Task: estimate the rev-vdW-DF2 result for Rh_5 on graphene (lowest-lying isomer found, unreacted with the support) (remark: the same calculation in r2SCAN+rVV10 missed its lab check).
Answer: −E_form per atom of the adsorbed cluster, relative to isolated adatoms (positive = stable) 1.58 eV, single-atom removal energy, referenced to an isolated adatom on the surface 2.33 eV, excess energy per atom relative to the bulk metal 2.64 eV, Eb/n relative to isolated gas-phase atoms (positive = bound) 3.47 eV and E_3 + E_2 − EN (adsorbed clusters, N the total number of atoms) 3.52 eV